DFT results

compound & symmetry & system & method & remark & result \\
\hline
HfO$_2$ (amorphous, 6.7 surface OH per nm²) & - & O atom (bonded to C, and to Hf of the surface; accepting an H bond from O) of intact adsorbed hexafluoroacetylacetone (enol), surface coverage 0.84 nm⁻² & PBEsol ΔSCF on r²SCAN+rVV10 geometries & not checked against measurements; one small patch, and a learned potential made the glass; at best metastable, as a reacted form is lower; a bond of the surface opens & core-level O 1s binding-energy shift (relative to O bonded to C in gaseous Hhfac) -2.29 eV \\
rhombohedral ZnInGaO$_4$ & R3m & arsenic substitutional on zinc, ordered structure, charge state +3, phonon-carrier scattering neglected, defect concentration 1×10²⁰ cm⁻³, directionally averaged & r²SCAN + T-matrix and Boltzmann transport & this method missed its lab check on dopants that give free carriers; the defect's scattering is probably a little low; the real, disordered material conducts heat much less well & phonon thermal conductivity at 200 K 25.6 W/m·K; phonon thermal conductivity at 400 K 12.7 W/m·K; phonon thermal conductivity at 600 K 8.69 W/m·K \\
gas-phase dissociative electron attachment e⁻ + TeMe(CF3) → TeMe⁻ + CF3 & - & - & ωB97M-V//ωB97X-D3(BJ) & not checked against measurements & 0 K thermochemical threshold energy 0.65 eV \\
the La vacancy on Si-terminated ThSi2-type LaSi2(112) & - & ideal cut, lowest-energy termination & PBEsol & the same calculation in r2SCAN missed its lab check on pure metals' adatoms; a lower path may exist; this ideal face wouldn't be stable in equilibrium & E$_{m⊥}$, migration barrier perpendicular to the [$\bar{1}$10] direction 1.96 eV; effective diffusion barrier across [$\bar{1}$10], formation energy plus migration barrier, stoichiometric crystal at 300 °C 2.45 eV \\
NiSi & Pnma & neutral Ni vacancy, removed Ni referred to the pure element & r2SCAN & not checked against measurements & ΔE$_f$ 2.09 eV \\
amorphous Al2SiO5 & - & one N2 molecule, at one cell's bottleneck, in a ring of 3 Al, 3 Si and 6 O atoms, centred 1.59 Å from the nearest atom of the undisturbed glass, closest contact N to O 2.37 Å, at the transition state & r²SCAN+rVV10 & a learned potential made the glass; bonds of the glass change & net Bader charge on the molecule -0.08 e; molecular bond length 1.116 Å; maximum host-atom displacement 0.80 Å; distortion energy of the glass matrix 0.85 eV; deformation energy E$_{def}$ remaining after guest removal 0.17 eV \\
coincidence interface of Cu(111) with C-terminated 3C-SiC(-1-1-1) & - & near-coincidence 13:9 cell, rotated through 13.9°, SiC layer under -1.4% and -1.4% in-plane strain & r2SCAN & an idealized interface & lowest formation energy of an interfacial Cu vacancy (against bulk Cu) 0.57 eV; lowest formation energy of an interfacial Cu interstitial (against bulk Cu) 2.75 eV \\
gaseous ReOCl⁻ & - & doublet, anion of: chlorooxorhenium & ωB97X-D3(BJ) & - & zero-point energy 0.086 eV \\
Si dangling bond with two N and one O back bonds near the Si(001)/Si$_4$O$_5$N$_2$ interface & - & 4.1 Å into the amorphous Si4O5N2 from interface 1, total charge 0, reaction: Si-H + HF → Si-F + H2 & HISS + transition-state theory with a kT/h prefactor & one path at one site in one model; an end point may not be fully relaxed; more than one step, with one saddle converged; not checked against measurements & log10 of the zero-point-energy-corrected forward reaction frequency in Hz (s⁻¹) at 125 °C -0.7; log10 of the zero-point-energy-corrected forward reaction frequency in Hz (s⁻¹) at 400 °C 5.1 \\
adsorbate-free Mo(110) & - & intact adsorbed BF3, surface coverage 0.89 nm⁻² & r²SCAN on r²SCAN+rVV10 geometries & - & work function with the adsorbate present 4.76 eV \\
gas-phase ion-pair formation e⁻ + n-C3F7I → CF3CF2CFI⁺ + F⁻ + e⁻ & - & parent molecule: heptafluoro-1-iodopropane & r²SCAN-D4//ωB97X-D3(BJ) & not checked against measurements & 0 K thermochemical threshold energy 9.94 eV \\
gaseous NH2I⁻ & - & doublet, in loosely held pieces, anion of: iodoamine & ωB97X-D3(BJ) & - & harmonic vibrational frequency of mode 1 of 6 (ascending order) 103 cm-1; harmonic vibrational frequency of mode 2 of 6 (ascending order) 148 cm-1; harmonic vibrational frequency of mode 3 of 6 (ascending order) 347 cm-1; harmonic vibrational frequency of mode 4 of 6 (ascending order) 1566 cm-1; harmonic vibrational frequency of mode 5 of 6 (ascending order) 3363 cm-1; harmonic vibrational frequency of mode 6 of 6 (ascending order) 3452 cm-1 \\
a-Al$_2$O$_3$ with an OH site density of 7.2 sites/nm² & - & reaction OH* + Hthd → thd* + H2O (Hthd = 2,2,6,6-tetramethyl-3,5-heptanedione (enol)), supercell area 2.22 nm², p$_{gas}$ = 10 Pa & transition-state theory on HSE06-D3(BJ)//r²SCAN+rVV10 & r2SCAN+rVV10 missed its lab check on sticking probabilities; one patch of a glass that a learned potential made; the slab has a lower form & E$_a$(from adsorbed state, 250 °C) in the Arrhenius rate law 0.58 eV; decadic logarithm of the rate coefficient in s⁻¹ for reaction out of the adsorbed state at 250 °C 6.5; log10 of the back-reaction rate constant in s⁻¹ at 250 °C 9.4; log10 of the reactive uptake coefficient at 250 °C -0.1 \\
product complex of the gas-phase ligand exchange Rh(acac)(cod) + SiH2Cl2 → Rh(cod)Cl + SiH2ClOC(CH3)(CHC(CH3)(O)) & - & singlet; acac: acetylacetonate, cod: 1,5-cyclooctadiene & ωB97X-D3(BJ) & - & separation of the silicon and oxygen atoms between which the reaction forms a bond 1.72 Å; Mayer bond index of the Si-O bond that the reaction creates 1.54 \\
gas-phase dissociative electron attachment e⁻ + BH(NMe2) → B(NMe2) + H⁻ & - & - & B2GP-PLYP-D3(BJ)//ωB97X-D3(BJ) & not checked against measurements & 0 K thermochemical threshold energy 2.51 eV \\
maslovite (BiPtTe) & - & r²SCAN geometry & r²SCAN + Boltzmann transport with a constant mean free path & this method missed its lab check; without dispersion, so weakly bound layers or chains may lie too far apart; the mean Hall coefficient's sign depends on the scattering that is assumed; the bands' parts of the mean Hall coefficient nearly cancel, so unequal scattering could change even its sign & ordinary low-field Hall coefficient R$_H$ at 295 K (negative for electrons) 0.125 ×10⁻¹⁰ m³/C \\
gaseous Zr(OMe)4 & - & name: tetramethoxozirconium & ωB97M-V//ωB97X-D3(BJ) & not checked against measurements; the ion is at best metastable & adiabatic electron affinity -0.54 eV; anion VDE 1.00 eV \\
cassiterite (SnO$_2$) & - & vacant oxygen site next to interstitial hydrogen, charge +1, C2v symmetry, local vibrational mode: the 3rd highest of 3 & PBEsol at r²SCAN's lattice & the H fills the vacancy; may lie within the host's longitudinal optical band & harmonic wavenumber 720 cm-1 \\
gas-phase ion-pair formation e⁻ + AlMe2(NMe3) → AlMe(NMe3)⁺ + CH3⁻ + e⁻ & - & - & r²SCAN-D4//ωB97X-D3(BJ) & not checked against measurements & 0 K thermochemical threshold energy 8.28 eV \\
amorphous SiO2 with 4.1 OH per nm² & - & reaction O-H* + AlMe3 → O-AlMe2* + CH4 (AlMe3 = trimethylaluminium) at a full inhibitor layer of acetic acid (bound by AcOH + OH* → C2H3O2* + H2O; 3.4 per nm²), 1.45 nm² cell & HSE06-D3(BJ)//r²SCAN+rVV10 & not checked against measurements; one patch of a glass that a learned potential made; the slab has a lower form & ΔE‡ relative to the separated reactants -0.05 eV; energy barrier with respect to the adsorbed state 1.13 eV; ΔE$_{TS}$ = E$_{TS}$(with inhibitor) − E$_{TS}$(without inhibitor), best site on each surface 0.83 eV; ΔE, separated reactants → adsorbed products -2.57 eV; ΔE$_{rxn}$ (separated reactants → separated products) -2.39 eV \\
cubic Al$_3$Sc & Pm$\bar{3}$m & isolated 0.47 nm thick (111) slab, 2 monolayers & RPBE on rescaled r²SCAN geometries & this method missed its lab check on elements' work functions & workfunction ϕ 3.94 eV \\
F-decorated O vacancy close to the interface of Al$_2$O$_3$ on Si(001) & - & 0.2 Å into the amorphous Al2O3 from interface 1, the upper (001) face of Si against Al2O3 & r2SCAN & one site in one model; one charge is only metastable; the same calculation in HSE06 missed its lab check & energy of the +1/0 charge transition level above the valence-band maximum of silicon 0.80 eV \\
AlN (wurtzite), Ca content 8.33% and Si content 8.33% of cation sites & - & (0001) film, -1% epitaxial strain, one Al$_{40}$Ca$_4$Si$_4$N$_{48}$ SQS supercell, single-domain state & r²SCAN+rVV10 & not checked against measurements & elastic stiffness constant C$_{11}$ 371 GPa; elastic stiffness constant C$_{12}$ 145 GPa; elastic stiffness constant C$_{13}$ 113 GPa; elastic stiffness constant C$_{33}$ 357 GPa; elastic stiffness constant C$_{44}$ 100 GPa \\
O$_3$* dissociation to O$_2$* and O* on the Ru(0001) surface with 1.3 preadsorbed EtCp ligands per nm² & - & cell cross-section 1.59 nm^2 & RPBE//rev-vdW-DF2 & an adsorbed state may be short-lived; only a state on top of the layer, and a chemisorbed one may have been missed; no saddle, as the path falls straight to the products; a reactant or product has no intact minimum; further bonds break past the saddle & ΔE from the separately adsorbed products to the top of the proposed path 1.67 eV \\